We ran PBEsol on rescaled r²SCAN geometries on a freestanding 1.1 nm (111) film of OsSi (Pm3̄m, No. 221) (13 atomic planes, top and bottom surfaces terminated by silicon) (remark: this method missed its lab check on elements' work functions) and found that its work function Φ is 5.15 eV. We ran DD-PBE0 on HSE06 geometries on an As–Te defect pair (As_Ga–Te_As) in zincblende GaAs (F4̄3m, No. 216) (charge 0, spin 1/2, about C3v symmetry, nucleus: As with 4 Ga at 2.45 to 2.46 Å, 6.15 Å from the atom with the most spin, mean of 6 alike) and found that its local spin population from Voronoi analysis is 0.006 electrons. We ran DFT-r2SCAN on a Ga atom (bonded to 5 O; 3.49 Å from the defect) at an O vacancy with one H 2.9 Å away (charge -1; as H on metal; the missing O was bonded to 3 In; the metals nearest to the vacant site are In at 1.9 Å, In at 1.9 Å, In at 2.0 Å, Zn at 2.9 Å and Ga at 3.5 Å) in amorphous InGaZnO4 (cooled at 3 K/ps) (remark: such values missed their lab check; a learned potential made the glass; metals trap two of the electrons, and in HSE06 such forms are almost never as stable as charge +1; includes a lasting rearrangement of the glass) and found that its C_Q(⁷¹Ga) is -21.1 MHz and its asymmetry parameter η of the electric field gradient tensor is 0.69. We ran ωB97X-D3(BJ) on the gas-phase ligand exchange ZrF4 + SiH(CH3)3 → ZrHF3 + SiF(CH3)3 and found that its ΔrS(298 K, 1 bar) is 11.2 J/(mol K) and its zero-point vibrational energy contribution to the heat of reaction is -4.1 kJ/mol. When the dissociation of adsorbed CHCHC into adsorbed CHCC and adsorbed H on the Si-terminated (021) surface of ZrSi₂ (c < a < b setting) is calculated with rev-vdW-DF2 (remark: not checked against measurements), the ΔE of reaction with adsorbates at infinite separation is 0.22 eV. When an ordered monolayer of the thiol C11H24OS (R-SH → RS* + ½ H2, R = 11-hydroxyundecyl) on bare RuAl(110) (5.32 molecules per nm², 2 per cell) is calculated with rev-vdW-DF2 (remark: this kind of calculation missed its lab check; r2SCAN+rVV10's magnetism here may be an artefact; such changes were mostly too negative), the overlayer-induced change in work function ΔW is -0.14 eV. When a La-on-Hf substitution in monoclinic HfO₂ (charge +2, spin 3/2, about C1 symmetry, nucleus: Hf with 7 O at 2.00 to 2.31 Å, 7.45 Å from the atom with the most spin) is calculated with PBEsol on HSE06 geometries (remark: a lower, rearranged state exists), the local spin population from Voronoi analysis is -0.009 electrons. When the homogeneous gas-phase protolytic reaction between SiBrI₃ and HI producing SiI₄ and HBr is calculated with ωB97X-D3(BJ), the entropy of activation at 298 K and 1 bar (singlet pathway, from separated reactants) is -143.8 J/(mol K) and the ZPE contribution to ΔH‡ relative to the separated reactants on the singlet surface is -1.4 kJ/mol. We ran DFT-HSE06 on Cd on Ga's site next to interstitial H in zinc-blende GaP (F-43m) (in its lowest form at each charge) (remark: the pair may not be bound; it may have changed its form; not checked against measurements) and found that its ε(0/-2) − E_VBM at -2% (001) biaxial strain, lowest-energy orientation is 1.862 eV. When H diffusion along the coincidence interface of Ru(0001) with O-terminated α-quartz SiO2(0001) (13:4 heterointerface supercell, azimuthal angle 13.9°, misfit strain of -0.9% and -0.9% accommodated in SiO₂) is calculated with RPBE (remark: the same calculation in r2SCAN missed its lab check; an idealized interface; metastable, as the host can rebuild around the defect; some host atoms leave their sites in the lowest form), the activation energy for diffusion along [21̄1̄0] (including any defect formation energy) is 1.49 eV, the activation energy for diffusion along [011̄0] (including any defect formation energy) is 1.49 eV, the activation energy difference relative to bulk diffusion, along the easiest direction is 1.00 eV and the activation enthalpy of s·δ·Dgb relative to volume diffusion, lowest-energy direction is -0.21 eV. We ran r²SCAN+rVV10 on the reaction Si-O + CH3OH → Si-OCH3 + H-O of one molecule with one Si-O bond in amorphous porous organosilicate (SiCOH) with a 2:3 molar ratio of methyl groups to silicon (Si₂₇C₁₈O₄₅H₅₄ structural model) (one scissile bond of 1.61 Å selected for a low-lying transition state, with 4 O around the target Si and 2 Si around the leaving O, whose other bond is at 148° to it) (remark: not checked against measurements; the glass is a bond-switching model) and found that its reactant complex energy with respect to the isolated molecule and the empty glass is -0.36 eV. When the etch step (*O)3SiF + Cl(g) → (*O)2SiClF + *O• (Cl• breaking the Si-O back bond, from the Si side) on F-covered amorphous SiO₂ (4.1 F atoms/nm²) (Si site with initial d(Si–F) = 1.56 Å and d(Si–O) = 1.61, 1.62, 1.63 Å, 1.45 nm² supercell) is calculated with HSE06-D3(BJ)//r²SCAN+rVV10 with a ωB97M-V cluster correction (remark: r2SCAN+rVV10 missed its lab check on barriers; one patch of a glass that a learned potential made; one site of one small amorphous model; semilocal DFT tends to lower or remove radicals' barriers; the surface is metastable, as it has a lower form; without the halogen atom's spin-orbit coupling), the energy of the transition state relative to the isolated reactants is 1.13 eV. We ran DD-PBE0 on HSE06 geometries on a C–Mg defect pair (C_O–Mg_Zr) in monoclinic ZrO₂ (P2₁/c, No. 14) (charge 0, spin 1, on the O site with 3 Zr at a mean 2.09 Å, about C1 symmetry, nucleus: Zr with 6 O at 2.11 to 2.20 Å and 1 C at 2.36 Å, 2.36 Å from the atom with the most spin) (remark: the isotropic part lacks core polarization) and found that its axial hyperfine parameter b of ⁹¹Zr (defined by A∥ = a + 2b) is -5.41 MHz. We ran DD-PBE0 on HSE06 geometries on a S–vacancy defect pair (S_N–V_N) in wurtzite GaN (defect charge +1, electron spin 1/2, point symmetry ~C1) and found that its total gallium spin population is 0.63 electrons, its total nitrogen spin population is 0.36 electrons and its total sulfur spin population is 0.00 electrons. When the gas-phase ion-pair formation e⁻ + Hf(NMe2)3(OSiH3) → Hf(NMe2)3⁺ + SiH3O⁻ + e⁻ is calculated with ωB97M-V//ωB97X-D3(BJ) (remark: not checked against measurements), the thermochemical threshold at 0 K is 8.28 eV. When Ga vacancy (V_Ga) near the heterojunction of pseudomorphic Al₀.₂₅Ga₀.₇₅N with GaN(0001) (1.6 Å from interface 1 toward the Al₀.₂₅Ga₀.₇₅N interior, Ga-face ((0001)) GaN abutting Al₀.₂₅Ga₀.₇₅N, 4 N neighbour shell) is calculated with DFT-r2SCAN (remark: one site in one model; a broken-symmetry spin state; the same calculation in HSE06 missed its lab check), the effective U for charge state 0 is 0.91 eV. We ran DFT-r2SCAN on a B–Sn defect pair (B_C–Sn_C) in diamond (C) (trigonal C_3v center, charge q = 0) and found that its interatomic distance d_B–C from the defect B, averaged over 3 adjacent C atoms is 1.531 Å and its net spin magnetic moment is 1 Bohr magnetons. When a (111)-oriented surface of HfC (Fm3̄m, No. 225) (stepped cleavage, slab 16.1 Å thick, in-plane lattice vectors of 6.56 and 6.56 Å at 60° to each other, carbon atom 0.21 Å deeper than the top atom of one face) is calculated with DFT-r2SCAN (remark: r2SCAN probably overstates the clean faces' magnetism; may depend on the slab's thickness), the Bader charge is -0.41 e, the minimum C-C distance is 1.304 Å and the atomic moment μat is 0.02 Bohr magnetons. We ran transition-state theory on HSE06-D3(BJ)//r²SCAN+rVV10 with a CCSD(T) cluster correction on the etch step (*Si)3Si(OH) + H2O(g) → (*Si)2Si(OH)2 + *SiH (H2O breaking the Si-Si back bond) on silicon (111) with a full monolayer of OH, one on each top-layer atom (supercell cross-section 1.15 nm²) (remark: r2SCAN+rVV10 missed its lab check on barriers) and found that its log10(r/s⁻¹) for barrier crossing per vacant site from the gas at 1 Torr and 25 °C is -21.1, its log10(r/s⁻¹) for barrier crossing per vacant site from the gas at 1 Torr and 250 °C is -11.5, its log10(r/s⁻¹) for barrier crossing per vacant site from the gas at 1 Torr and 600 °C is -6.4, its log₁₀ of the surface reaction rate constant k (s⁻¹) from the adsorbed state at 25 °C is -21.0, its log₁₀ of the surface reaction rate constant k (s⁻¹) from the adsorbed state at 250 °C is -6.6 and its log₁₀ of the surface reaction rate constant k (s⁻¹) from the adsorbed state at 600 °C is 1.1. We ran DD-PBE0 on r²SCAN geometries on cobalt interstitial in amorphous Ge₂As₃Se₅ (averaged over the lowest-energy site in each cell) (remark: not checked against measurements; a learned potential made the glass; the guest binds to a flaw of the glass in some cells; charge or spin leaves the guest in some cells; inside a band) and found that its (2+/3+) defect level above the top of the valence band is -0.31 eV. When the etch step (*Ge)(*GeH)2Ge• + PF5(g) → (*Ge)(*GeH)2GeF + PF4(g) (the dangling bond taking F from PF5) on slab of Ge(110) whose top-layer atoms are each capped with one H (supercell cross-section 1.36 nm²) is calculated with HSE06-D3(BJ)//r²SCAN+rVV10 (remark: this method missed its lab check on barriers; a state is metallic, and so sensitive to the k-mesh; its electronic state is in doubt; semilocal DFT tends to lower or remove radicals' barriers), the reaction barrier measured from the adsorbed initial state is 0.70 eV and the ΔE_overall (maximum of later-state minus earlier-state energy, incl. desorption) is 0.77 eV. We ran rev-vdW-DF2 on r²SCAN+rVV10 geometries on single V atom on freestanding 1H-phase MoSe₂ monolayer with both Se atoms removed from each of two neighbouring columns (remark: the same calculation in r2SCAN+rVV10 missed its lab check) and found that its adsorption energy at the most stable site, relative to the isolated atom (positive = bound) is 5.05 eV, its saddle-point energy for passing through, measured from the free-atom limit is -4.36 eV, its most favourable site energy, adatom on the perfect sheet taken as zero is -2.89 eV and its energy at the top of the pass-through path measured from the adatom state on the pristine monolayer is -2.20 eV. When a Ca-on-Ga substitution in beta-Ga₂O₃ (C2/m, No. 12) (charge 0, spin 1/2, on the Ga site with 6 O at a mean 2.00 Å, about C1 symmetry, nucleus: Ga with 6 O at 1.93 to 2.08 Å, 3.51 Å from the atom with the most spin) is calculated with PBEsol on HSE06 geometries, the CQ(⁶⁹Ga) is 8.08 MHz and the local spin population from Voronoi analysis is -0.001 electrons. We ran G0W0@ωB97X-D3(BJ)//ωB97X-D3(BJ) on gaseous FeCp2 (name: bis(cyclopentadienyl)iron) (remark: not checked against measurements) and found that its vertical ionization energy from occupied level 1 (counted from the HOMO, degenerate levels as one) is 6.7 eV, its vertical ionization energy from occupied level 2 (counted from the HOMO, degenerate levels as one) is 7.6 eV, its vertical ionization energy from occupied level 3 (counted from the HOMO, degenerate levels as one) is 9.0 eV, its vertical ionization energy from occupied level 4 (counted from the HOMO, degenerate levels as one) is 9.3 eV, its vertical ionization energy from occupied level 5 (counted from the HOMO, degenerate levels as one) is 12.2 eV and its vertical ionization energy from occupied level 6 (counted from the HOMO, degenerate levels as one) is 13.0 eV. We ran harmonic transition-state theory on optB88-vdW//rev-vdW-DF2 on OH* + * → H* + O* on Rh(100), with * a surface site (remark: the same calculation in rev-vdW-DF2 missed its lab check on barriers) and found that its base-10 logarithm of the forward reaction rate constant in s⁻¹ at 200 °C is 5.0, its base-10 logarithm of the forward reaction rate constant in s⁻¹ at 300 °C is 6.4, its base-10 logarithm of the forward reaction rate constant in s⁻¹ at 400 °C is 7.4 and its lg(k_rev/s⁻¹) at 300 °C, site-normalised, unit coverages is 5.5. We ran HSE06 on r²SCAN geometries on an O atom (bonded to 2 Ga and 2 Zn; to 1 Ga and 2 Zn without the defect; 2.64 Å from the defect) at interstitial H (charge -1; as H on metal; nearest metals Zn at 1.6 Å, Zn at 1.8 Å, Ga at 2.5 Å, Zn at 3.1 Å and Zn at 3.3 Å) in a-In–Ga–Zn–O with cation ratio In:Ga:Zn = 1:3:6 (remark: such values missed their lab check; a learned potential made the glass; usually not the lowest form at this charge) and found that its C_Q (e²qQ/h) of ¹⁷O is -2.36 MHz. We ran PBEsol on r²SCAN geometries on Ge interstitial in hydrogenated amorphous silicon (a-Si:H, 10 at.% H) (q = 0, ensemble mean over amorphous models, lowest-energy site in each) (remark: not checked against measurements; a learned potential made the glass) and found that its dissolution energy relative to bulk Ge is -0.36 eV and its solution energy (atomic Ge reference) is -4.51 eV. When the aqueous cleavage of the Ti-O bond of Ti(OH)3-OTi(OH)3 (a cluster model of TiO2) by HF2⁻ (6 further explicit waters, etchant at 1 mol/L, a path on which the metal first binds the new group) is calculated with ωB97M-V/SMD//B3LYP-D4 (remark: this method missed its lab check; includes the metal's uptake of water; the metal may hold too few waters; forms with a further bridge, which can be much lower, were left out), the ΔGRC relative to isolated reactants (T = 25 °C) is -9.8 kJ/mol, the G(TS1) − G(separated reactants) for Ti–F formation at 25 °C is -4.6 kJ/mol, the G(first intermediate) − G(separated reactants) at 25 °C (intermediate with the bond intact and a new non-water group on the metal) is -34.5 kJ/mol, the G(TS2) − ΣG(isolated reactants) for the Ti–F bond-forming step at 25 °C is -15.0 kJ/mol, the free energy of intermediate 2, with the bond unbroken and a new non-aqua ligand on the metal centre, relative to the isolated reactants at 25 °C is -58.9 kJ/mol and the ΔG‡ for Ti-O bond cleavage via TS3 measured from the separated reactants at 25 °C is -25.7 kJ/mol. We ran DFT-r2SCAN on an O atom (neighbours Ga at 1.89 Å (which has 4 O), Zn at 2.02 Å (4 O), Zn at 2.04 Å (4 O), In at 2.13 Å (5 O); 2.64 Å from the defect) at an O vacancy (charge +2; the missing O was bonded to 2 In and 2 Ga; nearest metals Ga at 2.2 Å, In at 2.4 Å, In at 2.5 Å, Ga at 3.0 Å and Ga at 3.3 Å) in a-In–Ga–Zn–O with cation ratio In:Ga:Zn = 2:3:1 (remark: not checked against measurements; a learned potential made the glass; without the cell's charged background, about 0.2 eV higher per unit of positive charge; with the core hole its sign may differ) and found that its O 1s binding energy shift in the initial-state approximation, relative to the O mean in the pristine film is 1.23 eV and its initial-state oxygen 1s core-electron binding energy minus that of the same atom without the defect is 0.61 eV. We ran r²SCAN+rVV10//rev-vdW-DF2 on Al(CH₃)F₂* on Al-terminated Ni₂Al₃(101̄1) (remark: the same calculation in rev-vdW-DF2 missed its lab check on binding energies) and found that its harmonic Gibbs free energy of adsorption at 10 Pa and 200 °C is -1.25 eV, its harmonic Gibbs free energy of adsorption at 10 Pa and 300 °C is -0.98 eV and its harmonic Gibbs free energy of adsorption at 10 Pa and 400 °C is -0.71 eV. We ran r²SCAN+rVV10//rev-vdW-DF2 on the elementary step SiI₃N(CH₃)₂* → N(CH₃)₂* + SiI₃* over Mo/Si-terminated MoSi₂(110) (tetragonal phase) (remark: not checked against measurements) and found that its ΔE of reaction with adsorbates at infinite separation is -0.27 eV. We ran rev-vdW-DF2 on the band of the skeletal bend at Ru bonded to six C and N (mixed with the skeletal bend at C bonded to O and Ru; skeletal bend at CH bonded to two C and Ru; one mode per cell) at the reacting site after the step Ru(chd)(CO)3 → Ru(chd)(CO)2* + CO (chd = 1,3-cyclohexadiene) on β-phase Si₃N₄ (0001) surface with areal densities of 6.0 NH₂/nm² and 6.0 NH/nm² (supercell cross-section 1.5 nm²) (remark: not checked against measurements; the product may have lower forms; less sure, as it couples to atoms that were held) and found that its integrated IR absorption intensity per cell, polarised along the surface normal is 10 km/mol.